* KInO2 (space group R-3m): r²SCAN electronic permittivity by r2SCAN 3.59
* scheelite-type lead(II) molybdate: r²SCAN electronic permittivity by r2SCAN 4.91
* YOI (space group P4/nmm): r²SCAN electronic permittivity by r2SCAN 4.38